First-principles data

Calculations on the reaction Co(NH3)2* + 2 Cl* → CoCl2(NH3)2(g) at the added Co atom (originally bonded to 4 Cl) on CoCl2(10-14) with a single extra CoCl2 formula unit (1.49 nm² cell) with RPBE//r²SCAN+rVV10 (remark: not checked against measurements; another spin state is close in energy; its electronic state is in doubt) yield a desorption energy of the etch product of -0.05 eV.